DFT results

Q: What does HSE06 give for tetragonal GeHfNbTi (P4mm)?
A: The bulk modulus is 140 GPa.

Task: estimate the EAM (force field) result for CoPd5 (Cmmm).
Answer: bulk modulus 203 GPa

Task: estimate the MEAM (force field) result for tetragonal Co<sub>2</sub>FeMn<sub>3</sub> (P4/mmm).
Answer: bulk modulus 170 GPa

Q: What does PET-MAD-S 1.6+D3(BJ) (machine-learned potential) give for rhombohedral BaSSrTe (R3m)?
A: The bulk modulus is 41 GPa.

Task: estimate the r2SCAN+D3(BJ) result for monoclinic FInSe (C2/m).
Answer: bulk modulus 30 GPa

Q: What does PBEsol give for hexagonal HfN<sub>6</sub>Zr<sub>5</sub> (P-62m)?
A: The bulk modulus is 224 GPa.

Task: estimate the PBEsol result for tetragonal AlCs<sub>2</sub>H<sub>5</sub> (P4/mmm).
Answer: bulk modulus 20 GPa

Task: estimate the PET-OMat-S (machine-learned potential) result for tetragonal BBaPt<sub>3</sub> (P4mm).
Answer: bulk modulus 133 GPa

Q: What does PBEsol give for Sr2MgSe3 (P-3m1)?
A: The bulk modulus is 51 GPa.

Q: What does PBEsol give for cubic HfNi<sub>4</sub>Zr (F-43m)?
A: The bulk modulus is 191 GPa.

Task: estimate the HSE06 result for tetragonal CuLa<sub>3</sub>N<sub>3</sub> (P4/mmm).
Answer: bulk modulus 122 GPa

Task: estimate the PBEsol result for tetragonal CdPb<sub>4</sub>S<sub>5</sub> (I4).
Answer: bulk modulus 57 GPa